According to PW91, ThCr2Si2-type BaPd2As2 [I4/mmm] (started as I4/mmm) (remark: doubtful: it includes the strain energy of another functional's geometry) has a formation energy of -0.73 eV/atom.